Formula & System & Functional & Remark & Result \\
\hline
bare TiN(100) surface & HfCl4 adsorbed on a full inhibitor layer of 3-hexyne (bound by hexyne → C6H9* + ½ H2; 2.8 per nm²), 1.78 nm² cell & transition-state theory on r2SCAN+rVV10 & not checked against measurements; its electronic state is in doubt; with estimated vibrations & common logarithm of k$_{des}$ in s⁻¹ for the molecularly adsorbed species leaving intact at 150 °C 12.5 \\
bare Cu(111) & bis(ethylcyclopentadienyl)ruthenium adsorbed on a full inhibitor layer of 1-hexyne (bound by BuCCH → C6H9* + ½ H2; 6.1 per nm²), less one molecule per cell,, 1.48 nm² cell & transition-state theory on rev-vdW-DF2//r2SCAN+rVV10 & not checked against measurements; with estimated vibrations & common logarithm of k$_{des}$ in s⁻¹ for the molecularly adsorbed species leaving intact at 150 °C 12.1 \\
bare Ru(0001) & tricarbonyl(2,3-dimethylbutadiene)ruthenium adsorbed on a full inhibitor layer of butylphosphonic acid (bound by BuPO3H2 → PC4H10O3* + ½ H2; 5.7 per nm²), 1.57 nm² cell & transition-state theory on optB88-vdW//r2SCAN+rVV10 & not checked against measurements; the reference layer relaxed to a lower form; with estimated vibrations & common logarithm of k$_{des}$ in s⁻¹ for the molecularly adsorbed species leaving intact at 150 °C 10.4; common logarithm of k$_{des}$ in s⁻¹ for the molecularly adsorbed species leaving intact at 250 °C 12.0; common logarithm of k$_{des}$ in s⁻¹ for the molecularly adsorbed species leaving intact at 350 °C 13.0 \\
bare W(110) surface & trichloro(cyclopentadienyl)hafnium adsorbed on a full inhibitor layer of bis(dimethylamino)dimethylsilane (bound by SiMe2(NMe2)2 → SiC4H12N* + C2H6N*; 1.3 per nm²), 1.48 nm² cell & transition-state theory on optB88-vdW//r2SCAN+rVV10 & not checked against measurements; with estimated vibrations & common logarithm of k$_{des}$ in s⁻¹ for the molecularly adsorbed species leaving intact at 150 °C 11.1; common logarithm of k$_{des}$ in s⁻¹ for the molecularly adsorbed species leaving intact at 250 °C 12.4 \\
amorphous Al$_2$O$_3$ with 7.2 OH/nm² & MoCl5 adsorbed on a full inhibitor layer of dichlorodimethylsilane (bound by SiMe2Cl2 + H* → SiC2H6Cl* + HCl; 3.6 per nm²), 1.11 nm² cell & transition-state theory on r2SCAN+rVV10 & not checked against measurements; one patch of a glass that a learned potential made; the slab has a lower form; with estimated vibrations & common logarithm of k$_{des}$ in s⁻¹ for the molecularly adsorbed species leaving intact at 250 °C 13.0 \\
Cl-covered α-cristobalite SiO$_2$(101) (Cl coverage 4.9 nm⁻²) & HfCl4 adsorbed, 1.63 nm² cell & transition-state theory on optB88-vdW//r2SCAN+rVV10 & not checked against measurements & common logarithm of k$_{des}$ in s⁻¹ for the molecularly adsorbed species leaving intact at 150 °C 12.1; common logarithm of k$_{des}$ in s⁻¹ for the molecularly adsorbed species leaving intact at 250 °C 12.9 \\
amorphous Si3N4 with 4.3 NH2 and 4.3 NH per nm² & tetrakis(dimethylamido)hafnium adsorbed on a full inhibitor layer of trichloro(propyl)silane (bound by Si(nPr)Cl3 + H* → SiC3H7Cl2* + HCl; 2.6 per nm²), 1.16 nm² cell & transition-state theory on rev-vdW-DF2//r2SCAN+rVV10 & not checked against measurements; one patch of a glass that a learned potential made; the slab has a lower form; with estimated vibrations & common logarithm of k$_{des}$ in s⁻¹ for the molecularly adsorbed species leaving intact at 150 °C 12.2 \\
bare Mo(110) surface & MoO2Cl2 adsorbed on a full inhibitor layer of phenol (bound by phenol → C6H5O* + ½ H2; 2.6 per nm²), 1.54 nm² cell & transition-state theory on optB88-vdW//r2SCAN+rVV10 & not checked against measurements; with estimated vibrations & common logarithm of k$_{des}$ in s⁻¹ for the molecularly adsorbed species leaving intact at 250 °C 12.7 \\